According to DFT-r2SCAN, trigonal BaSn(AsO$_{4}$)$_{2}$ [#147] has a high-frequency dielectric constant ε$_{∞}$ of 3.15, an ionic contribution to the dielectric constant of 8.34, a RI of 1.77, a birefringence of 0.005, a sub-gap reflectivity R of 0.078 and an α$_{e}$ of 17.6 Å³ per formula unit.